Calculated properties

## gas-phase dissociation AlMe(OH2) → AlMe + H2O
ωB97M-V//ωB97X-D3(BJ) results
remark: not checked against measurements
D_0: 0.28 eV

## bare Co(0001) surface, C atom (in CO; bonded to O, and to Co of the surface) of reacted W(CO)6 (split into C5O5W (on Co) and CO (on Co)), θ = 1.19 nm⁻²
r²SCAN on r²SCAN+rVV10 geometries results
remark: other products may be lower
Bader charge on C in the ground state: 0.88 e
q_Bader(C) with the core hole (hole charge included): 0.21 e
ground-state μ_spin(C): -0.03 Bohr magnetons
site-resolved C spin moment after core-hole creation: -0.11 Bohr magnetons
gain in QTAIM electron population of the adsorbate due to the core hole (exaggerates the charge transfer): 1.11

## clean TiN(100), surface Ti atom (bonded to 5 N, and to Cl of the adsorbate; level with the adsorbate-free surface's top heavy atom) beside reacted SiMe3Cl (split into C3H9Si (on N and Ti) and Cl (on Ti)), θ = 0.86 nm⁻²
r²SCAN+rVV10 results
remark: other products may be lower
minimum Ti–N bond length: 2.10 Å
longest Ti–N bond length: 2.16 Å
distance from surface Ti to the bonded Cl atom of the adsorbate: 2.40 Å

## rock salt AlN with Ge on 12.5% of the cation sites and compensating vacancies on 4.17% of the cation sites, stress-free, one quasi-random Al40Ge6N48 cell
r²SCAN results
remark: the same calculation in r2SCAN+rVV10 missed its lab check
ΔE relative to wurtzite: 378.8 meV per formula unit

## 3C-SiC [F-43m], P_i, q = +5, n_def = 1 × 10²⁰ cm⁻³, no scattering by free carriers
HSE06 (partly with r²SCAN force constants) + T-matrix and Boltzmann transport results
remark: the same calculation in r2SCAN missed its lab check on dopants that give free carriers; the defect's scattering is probably a little low; may not be converged in the phonon mesh
loss of lattice thermal conductivity (LTC) at room temperature: 50 %
increase in thermal resistivity at room temperature: 1.9 m K/kW

## P at the Σ5 symmetric tilt grain boundary on the (310) plane with [001] tilt axis in fcc Rh, solute at the Rh site with the most free volume, 1 atom per 0.91 nm²
r²SCAN results
remark: this method missed its lab check
solute binding energy relative to a substitutional site in bulk Rh, negative if bound: -0.27 eV

## ZrO2 in the tetragonal P42/nmc structure with Sr replacing 6.25% of the cations, charge-balanced by vacancies on 3.12% of the O sites, on a (111) polar-phase template at +2% epitaxial strain, in its own energetically favored orientation, one Zr30Sr2O62 quasirandom configuration
GGA-PBEsol results
remark: not checked against measurements; the tetragonal cell is distorted, and is tetragonal only on average; the atoms moved further after the cell was relaxed, which leaves some stress
mean optical dielectric constant: 5.33

## isolated neutral Rb–Sr diatomic system, lowest-energy electronic solution found, vs. two non-interacting atoms
scalar-relativistic ωB97M-V results
remark: not checked against measurements
V(r = 2.2 Å): 5.371 eV
V(r = 2.4 Å): 3.467 eV
V(r = 2.6 Å): 2.410 eV
V(r = 2.8 Å): 1.772 eV
V(r = 3 Å): 1.212 eV
V(r = 3.25 Å): 0.691 eV

## amorphous Al2O3 with 7.2 OH per nm², band of the bend of OH bonded to Al (mixed with the Al-O stretch of OH bonded to Al; the higher in wavenumber of 2 such; 2 modes per cell), 1.1 nm² cell
rev-vdW-DF2 results
remark: not checked against measurements; one small patch, and a learned potential made the glass
IIR per cell (E ⊥ surface): 7.0 km/mol

## hydroxylated (-111) face of monoclinic-phase HfO2 with singly coordinated OH at 2.3 nm⁻² and bridging OH at 2.3 nm⁻², band of the bend of OH bonded to two Hf (one mode per cell) at the reacting site after the step OH* + CF3COOH → O2CCF3* + H2O, cell area 1.3 nm²
r²SCAN+rVV10 results
remark: such values missed their lab check in r2SCAN+rVV10; the product may have lower forms
vibrational frequency in the harmonic approximation: 769 1/cm
harmonic wavenumber with deuterium substituted for hydrogen: 575 1/cm

## Mo [Im-3m], free-standing wire, 0.6 nm across and running along [110],, 8-atom repeat unit
PBEsol on rescaled r²SCAN geometries results
remark: not checked against measurements
energy per atom relative to the bulk crystal at 0 K: 2.164 eV atom⁻¹
surface excess energy based on nominal area at 0 K: 3.36 J/m^2

## SiF3–CH3 + OH⁻(aq) (Si–C cleavage, low-k SiCOH cluster model), 4 additional explicit water molecules, 1 M etchant, associative mechanism
ωB97M-V/C-PCM//B3LYP-D4 results
remark: this method missed its lab check
Gibbs free energy of the reactant complex relative to the separated reactants at 25 °C: 38.9 kJ/mol
G(first intermediate, adduct) − G(separated reactants) at 25 °C: -46.0 kJ/mol
Gibbs free energy of TS2 (Si–O bond formation) relative to the separated reactants at 25 °C: -5.4 kJ/mol
G(INT2, adduct) − G(separated reactants) at 25 °C: -6.6 kJ/mol
Gibbs energy of the third transition state relative to the separated reactants (Si-C breaks and H transfer, 25 °C): 90.8 kJ/mol
ΔG of the product complex vs. separated reactants (25 °C): -156.1 kJ/mol

## InAs [F-43m], CTB on (111), rotational twin, 3% out-of-plane tensile strain, constant-stress energetics (work against the stress included)
LDA on r²SCAN geometries results
potential energy offset for electrons across the fault, cation-face side minus anion-face side: 0.004 eV

## wurtzite AlN with B on 25% of the cation sites, with the dopants filling whole columns along c, stress-free, Al36B12N48 cell, single domain
LDA results
remark: not checked against measurements
stiffness matrix element C11: 452 GPa
stiffness matrix element C12: 161 GPa
stiffness matrix element C13: 134 GPa
stiffness matrix element C33: 386 GPa
stiffness matrix element C44: 142 GPa

## amorphous indium gallium zinc oxide with an atomic ratio of In:Ga:Zn = 4:2:3, Zn atom (neighbours O at 1.89, 1.97, 2.04 and 2.11 Å; nearest metal Ga at 2.84 Å), quenched structure 5, no defects
r²SCAN ΔSCF results
remark: not checked against measurements; a learned potential made the glass
Zn 2p core-level binding energy shift relative to the Zn average in the defect-free film: 0.71 eV

## amorphous indium gallium zinc oxide with an atomic ratio of In:Ga:Zn = 3:1:1, In atom (bonded to 6 O at 2.14 to 2.28 Å), quenched structure 2, no defects
r²SCAN with semicore states results
remark: such values missed their lab check, which had only other elements; a learned potential made the glass
¹¹⁵In NMR quadrupolar coupling parameter C_Q: -194 MHz

## Hf0.5Zr0.5O2:Gd (Pca2₁, 6.25% cation-site substitution, 1.56% of O sites vacant for charge balance), ε_biax = -2%, (001) film, one Hf15Zr15Gd2O63 SQS, monodomain, axes: 1 long, 3 along P (P = 0 in fluorite)
r²SCAN+rVV10 results
remark: not checked against measurements
stiffness matrix element C11: 432 GPa
stiffness matrix element C22: 383 GPa
stiffness matrix element C33: 404 GPa
stiffness matrix element C23: 142 GPa
stiffness matrix element C13: 140 GPa
stiffness matrix element C12: 193 GPa

## the second transition state in the aqueous cleavage of the Si-O bond of SiF3-OSi(OH)3 (a cluster model of SiO2) by HF, 3 further explicit waters, etchant at 1 mol/L, associative path; at this point: Si-O forms and H transfer
ωB97M-V/SMD//B3LYP-D4 results
WBI of the Si–O bond to the leaving group: 0.60
IAO charge on the central Si atom: 2.03 e
charge of the departing O atom in the intrinsic atomic orbital basis: -1.02 e
Wiberg bond index (WBI) for the incipient Si–O bond: 0.10

## gas-phase reaction Hf(NiPr2)(OMe)3 → HfH(OMe)3 + iPrN=CMe2
CCSD(T)//PBE0-D3(BJ) results
remark: not checked against measurements; the saddle lies below the separated products
ΔH‡_298K for a single step: 166.8 kJ/mol

## gas-phase reaction BH2OCH(CH2N(CH3)2)(CH3) → BH2OCH(CH2NCH3)(CH3) + CH3
a collision-limit estimate on ωB97M-V//PBE0-D3(BJ) with Lindemann falloff results
remark: not checked against measurements
log10 of the upper-bound rate coefficient in s⁻¹ (300 °C, 100 Pa N2 buffer gas): -7.5

## H2S adsorbed on the hydroxylated monoclinic ZrO2 (001) surface (7.5 bridging OH/nm²), coverage 0.93 × 10¹⁴ cm⁻², molecular state
rev-vdW-DF2//r²SCAN+rVV10 results
remark: not checked against measurements
energy of adsorption, negative when adsorption is favorable: -0.48 eV

## H-covered Si(001)-2×1, strained by +1.5% in its plane, reaction H* + H* → H2(g) (recombinative desorption; both atoms leave one Si atom) with both atoms from the first of two neighbouring top atoms that aren't dimerised (SiH-H and SiH-H), 2.44 nm² cell
r²SCAN+rVV10 results
remark: this method missed its lab check on barriers
forward reaction barrier, Ea,fwd: 1.97 eV
reverse barrier height with respect to the products in their adsorbed state: 0.05 eV

## Ir [Fm-3m], (110)[1-10] shear loading, all other σij = 0
r²SCAN results
remark: past the first instability in r2SCAN
Ir–Ir distance for the most elongated Ir–Ir neighbor pair under 31.5% shear strain: 3.011 Å

## hydroxylated MgO(111), with 13.1 bridging OH per nm², band of the Mo-O stretch of O bonded to three Mg and Mo (mixed with the skeletal bend at Mg bonded to six O; one mode per cell) at the reacting site after the step O-H* + MoO2Cl2 → O-MoO2Cl* + HCl, cell area 0.9 nm²
GGA-PBEsol results
remark: such values missed their lab check in r2SCAN+rVV10; the product may have lower forms
vibrational frequency in the harmonic approximation: 746 1/cm